Q: What does r2SCAN meta-GGA give for a free-standing 2D crystal of InS (indium monosulfide) (+3.2% in-plane uniaxial strain perpendicular to the shortest lattice vector)?
A: The electron affinity is 4.56 eV.

Task: estimate the DFT-LDA result for a sheet of Bi2InSbSe6 (remark: doubtful).
Answer: electron affinity 5.30 eV

Task: estimate the PBE+D2 result for a free-standing 2D crystal of CPH6F (remark: doubtful).
Answer: electron affinity 2.68 eV

Q: What does HSE06 hybrid DFT give for a free-standing 2D crystal of ZrTiS2Se2 (remark: doubtful: the step to a band edge, which was taken from another method's bands, may not hold here)?
A: The electron affinity is 5.26 eV.

Task: estimate the DFT (PBE) result for a free-standing 2D crystal of PbS (lead sulfide) (cell parameters taken from SnS).
Answer: electron affinity 2.94 eV

Q: What does HSEsol give for a free-standing 2D crystal of Sn3V2O8 (ε_biax = +2.4% in plane)?
A: The electron affinity is 3.20 eV.

Task: estimate the DFT (PBE) result for a free-standing 2D crystal of ordered SnS1.5Se0.5 (remark: doubtful).
Answer: electron affinity 5.39 eV

Task: estimate the PBE0@PBE result for a free-standing 2D crystal of ordered W0.5Mo0.5S2 (cell parameters taken from WMoSe4).
Answer: electron affinity 4.14 eV

Task: estimate the MS2 result for a sheet of Sb2Se3 (+2% biaxial strain in its plane).
Answer: electron affinity 4.60 eV

Q: What does DFT (PBE) give for a free-standing 2D crystal of VSSe (remark: doubtful)?
A: The electron affinity is 5.76 eV.

Task: estimate the DFT (PBEsol) result for a free-standing 2D crystal of PtSe2 (platinum diselenide) (cell parameters taken from ZrSe2).
Answer: electron affinity 4.40 eV

Q: What does DFT (PBE) give for a free-standing 2D crystal of SnSb2S2Te2 (ε_biax = +2% in plane) (remark: doubtful)?
A: The electron affinity is 4.90 eV.

Q: What does DFT (PBEsol) give for a free-standing 2D crystal of GeBi2Te4 (uniaxial strain of +2% parallel to the shortest primitive vector, no Poisson relaxation)?
A: The electron affinity is 4.38 eV.

Task: estimate the DFT-LDA result for a free-standing 2D crystal of GaSe (gallium selenide).
Answer: electron affinity 3.91 eV

Task: estimate the PBE0@PBE result for a free-standing 2D crystal of ordered In0.5Ga0.5S (uniaxial strain of +1% parallel to the shortest primitive vector).
Answer: electron affinity 3.88 eV

Q: What does DFT-LDA give for a free-standing 2D crystal of WTeSe (ε_biax = +2.25% in plane)?
A: The electron affinity is 3.94 eV.

Task: estimate the DFT (PBEsol) result for a free-standing 2D crystal of WSSe (ε_biax = -2% in plane) (remark: doubtful).
Answer: electron affinity 4.05 eV

Q: What does WC give for a free-standing 2D crystal of GeBi2S2Te2 (remark: doubtful)?
A: The electron affinity is 4.67 eV.

Task: estimate the HSE06@PBE result for a free-standing 2D crystal of CdSn3O4 (cell parameters taken from PbSn3O4) (remark: doubtful).
Answer: electron affinity 2.58 eV

Task: estimate the DFT-LDA result for a free-standing 2D crystal of MoSe2 (molybdenum diselenide).
Answer: electron affinity 3.95 eV

Q: What does HSE06 hybrid DFT give for a free-standing 2D crystal of BaSn3O4 (remark: doubtful)?
A: The electron affinity is 3.50 eV.

Task: estimate the rVV10 result for a free-standing 2D crystal of HfSeO (remark: doubtful).
Answer: electron affinity 2.72 eV

Task: estimate the vdW-DF-cx result for a free-standing 2D crystal of GeSb2Se4 (ε_biax = -0.8% in plane) (remark: doubtful).
Answer: electron affinity 4.59 eV

Q: What does DFT (PBE) give for a sheet of Sb2SeTe2 (-0.5% biaxial strain in its plane) (remark: doubtful)?
A: The electron affinity is 4.70 eV.

Q: What does DFT (PBE) give for a free-standing 2D crystal of Hf3S5Te (ε_biax = +6% in plane) (remark: doubtful)?
A: The electron affinity is 4.78 eV.

Q: What does HSE06 hybrid DFT give for a sheet of TiSnS4?
A: The electron affinity is 6.17 eV.

Q: What does HSE06 hybrid DFT give for a free-standing 2D crystal of WSe2 (tungsten diselenide)?
A: The electron affinity is 3.48 eV.

Q: What does DFT (PBEsol) give for a free-standing 2D crystal of PbSe (lead selenide)?
A: The electron affinity is 3.27 eV.

Q: What does DFT (PBEsol) give for a free-standing 2D crystal of ordered W0.5Mo0.5Se2 (uniaxial strain of +0.75% parallel to the shortest primitive vector) (remark: doubtful: the k-points may have missed a band edge, or a crossing of bands)?
A: The electron affinity is 3.72 eV.

Q: What does PBE+D3(BJ) give for a free-standing 2D crystal of GeSnS2Se2 (ε_biax = +2.4% in plane)?
A: The electron affinity is 5.68 eV.

Task: estimate the HSE06@PBE result for a sheet of Sb2S3 (on the lattice of Sb2Se3).
Answer: electron affinity 4.46 eV

Task: estimate the optB86b-vdW result for a free-standing 2D crystal of Bi2Al2As3I3 (remark: doubtful).
Answer: electron affinity 4.38 eV